Within rev-vdW-DF2, the reaction Rh(acac)(cod)* → Rh(CH3C(O)CHC(CH2)O)(cod)* + H* on Rh(111) precovered with 0.6 acac per nm² (1.57 nm² cell, acac: acetylacetonate, cod: 1,5-cyclooctadiene) (remark: this method missed its lab check on clean surfaces' barriers; any barrier to entering the layer is left out) is found to have a transition-state energy relative to the gas-phase reactant of -2.20 eV.

the reaction Mo(CH2CHCH2)Cp(CO)2* → Mo(CH2CHCH)Cp(CO)2* + H* on Mo(110) precovered with 2.9 CH2CHCH2 per nm² (in-plane cell area 1.75 nm²) was studied in rev-vdW-DF2 (remark: this method missed its lab check on clean surfaces' barriers; the layer rearranges into a higher form than its reference, and a lower one may exist; the search may have missed a lower arrangement of the layer; only an estimate, as no saddle converged), where its transition-state energy relative to the gas-phase reactant equals -2.14 eV and its coverage-induced shift of the transition-state energy from its clean-surface value, both relative to the gas phase equals 2.25 eV.

the dissociation step *Ir(CH2CHCH2)3 → *Ir(CH2CHCH2)2 + *CH2CHCH2 on the (111) facet of Ir was studied in RPBE//rev-vdW-DF2 (remark: only an estimate, as no saddle converged), where its transition-state energy relative to the gas-phase reactant equals 1.14 eV.

the elementary step HCOOH* → HCOO* + H* on EtCp-covered Ru(0001) (1.3 EtCp nm⁻²) (in-plane cell area 1.59 nm²) was studied in RPBE//rev-vdW-DF2 (remark: any barrier to entering the layer is left out), where its transition-state energy relative to the gas-phase reactant equals 0.37 eV.